- Ba3SrCd2S6 [Cm]: vdW-DF calculated min. direct gap 1.912 eV
- ordered Cs0.5Rb0.5VN2 [F-43m]: TM calculated min. direct gap 0.732 eV
- YSc2In3Te6 [C2/m]: TASK calculated min. direct gap 0.594 eV
- Zn2PBr [I-42d], -1.5% [001] uniaxial strain, lateral dimensions fixed: r2SCAN calculated min. direct gap 2.412 eV
- CsRbZnS [F-43m]: HSE06 calculated min. direct gap 2.696 eV
- Rb2AuCuSe2 [C2/m], +2% strain applied along the [100] axis: WC calculated min. direct gap 1.373 eV
- SiGe2 [P-3m1]: HSE06 calculated min. direct gap 1.376 eV
- ordered Hg0.25Mg0.75S [P-4m2]: HSE06@PBE calculated min. direct gap 2.855 eV
- Ba2HgO2Cl2 [C2/m]: r2SCAN+D3(BJ)-ATM calculated min. direct gap 4.488 eV
- SnMgSe2 [P63mc]: HSE06 calculated min. direct gap 2.061 eV
- ordered Ga0.75Al0.25P0.5As0.5 [P3m1], +1.6% strain applied along the [1-100] axis: PBEsol calculated min. direct gap 0.830 eV
- magnesium sulphate [I-4]: PBEsol calculated min. direct gap 5.647 eV